Crystal; Case; Functional; Remark; Highest occupied level of the slab's upper half (relative to vacuum) [eV]; Lowest unoccupied level of the slab's upper half (relative to vacuum) [eV]
structurally rearranged fluorine-bearing amorphous HfO2 that has adsorbed 0.8 HF molecules per square nanometer; surface unit cell of 1.20 nm²; HSE06//r2SCAN+rVV10; one patch of a glass that a learned potential made; -8.16; -2.77
AlN(10-10), with one NH2 on each top Al and one H on each top N, after adsorbing 6.5 HCl per nm²; 0.93 nm² cell; HSE06//r2SCAN+rVV10; -; -6.45; -1.11
Br-substituted hydroxylated α-Al2O3(0001), initially 15.3 bridging OH per nm², with 0.7 per nm² of them replaced by Br; surface unit cell of 1.37 nm²; HSE06//r2SCAN+rVV10; -; -6.80; -0.92